Simulation summary

Sc2S3 (scandium(III) sulfide) (P-3m1), evaluated at temperature T = 300 K
functional: r2SCAN+rVV10
lattice thermal conductivity κ_L of an individual 100 nm crystallite along the a axis: 6.6 W/(m K)
lattice thermal conductivity along the b axis within a single 100 nm grain: 6.6 W/(m K)
single-grain lattice thermal conductivity κ_l (c axis, 100 nm grain): 0.79 W/(m K)

Sb2AsSe2 (C2/m), evaluated at temperature T = 600 K
functional: r2SCAN+rVV10
lattice thermal conductivity κ_L of an individual 100 nm crystallite along the a axis: 0.33 W/(m K)
lattice thermal conductivity along the b axis within a single 100 nm grain: 1.5 W/(m K)
single-grain lattice thermal conductivity κ_l (c axis, 100 nm grain): 0.42 W/(m K)

Ba2HfTe2S2 (I4/mmm), at 300 K
functional: r2SCAN+rVV10
lattice thermal conductivity κ_L of an individual 100 nm crystallite along the a axis: 2.8 W/(m K)
lattice thermal conductivity along the b axis within a single 100 nm grain: 2.8 W/(m K)
single-grain lattice thermal conductivity κ_l (c axis, 100 nm grain): 0.89 W/(m K)

ScInO3 (P63/mmc), evaluated at temperature T = 600 K
functional: DFT-r2SCAN
lattice thermal conductivity κ_L of an individual 100 nm crystallite along the a axis: 5.6 W/(m K)
lattice thermal conductivity along the b axis within a single 100 nm grain: 5.6 W/(m K)
single-grain lattice thermal conductivity κ_l (c axis, 100 nm grain): 3.5 W/(m K)

Mn3SnO8 (P63mc), evaluated at temperature T = 300 K
functional: r2SCAN+U
lattice thermal conductivity κ_L of an individual 100 nm crystallite along the a axis: 12 W/(m K)
lattice thermal conductivity along the b axis within a single 100 nm grain: 12 W/(m K)
single-grain lattice thermal conductivity κ_l (c axis, 100 nm grain): 8.6 W/(m K)

BaMn2As2 (barium manganese arsenide) (I4/mmm), evaluated at temperature T = 300 K
functional: DFT-r2SCAN
lattice thermal conductivity κ_L of an individual 100 nm crystallite along the a axis: 3.6 W/(m K)
lattice thermal conductivity along the b axis within a single 100 nm grain: 3.6 W/(m K)
single-grain lattice thermal conductivity κ_l (c axis, 100 nm grain): 1.7 W/(m K)

ThAgPO (P4/nmm), evaluated at temperature T = 300 K
functional: DFT-r2SCAN
remark: These force constants put the top of the spectrum at 499 cm⁻¹, where frozen waves give 563, so the fit is doubtful
lattice thermal conductivity κ_L of an individual 100 nm crystallite along the a axis: 6.2 W/(m K)
lattice thermal conductivity along the b axis within a single 100 nm grain: 6.2 W/(m K)
single-grain lattice thermal conductivity κ_l (c axis, 100 nm grain): 1.3 W/(m K)

MgPtSc2O6 (R-3), evaluated at temperature T = 300 K
functional: DFT-r2SCAN
lattice thermal conductivity κ_L of an individual 100 nm crystallite along the a axis: 7.3 W/(m K)
lattice thermal conductivity along the b axis within a single 100 nm grain: 7.3 W/(m K)
single-grain lattice thermal conductivity κ_l (c axis, 100 nm grain): 9.1 W/(m K)

CdGaSbTe (R3m), evaluated at temperature T = 600 K
functional: r2SCAN+rVV10
lattice thermal conductivity κ_L of an individual 100 nm crystallite along the a axis: 2.2 W/(m K)
lattice thermal conductivity along the b axis within a single 100 nm grain: 2.2 W/(m K)
single-grain lattice thermal conductivity κ_l (c axis, 100 nm grain): 1.6 W/(m K)

Zn3Ga2Cr12S24 (I-4m2), at 600 K
functional: DFT-r2SCAN
lattice thermal conductivity κ_L of an individual 100 nm crystallite along the a axis: 4.4 W/(m K)
lattice thermal conductivity along the b axis within a single 100 nm grain: 4.4 W/(m K)
single-grain lattice thermal conductivity κ_l (c axis, 100 nm grain): 2.9 W/(m K)

SrTiN2 (P4/nmm), evaluated at temperature T = 300 K
functional: DFT-r2SCAN
lattice thermal conductivity κ_L of an individual 100 nm crystallite along the a axis: 8.0 W/(m K)
lattice thermal conductivity along the b axis within a single 100 nm grain: 8.0 W/(m K)
single-grain lattice thermal conductivity κ_l (c axis, 100 nm grain): 5.8 W/(m K)

InGaAlSb3 (Imm2), at 300 K
functional: r2SCAN+rVV10
lattice thermal conductivity κ_L of an individual 100 nm crystallite along the a axis: 6.7 W/(m K)
lattice thermal conductivity along the b axis within a single 100 nm grain: 6.9 W/(m K)
single-grain lattice thermal conductivity κ_l (c axis, 100 nm grain): 3.1 W/(m K)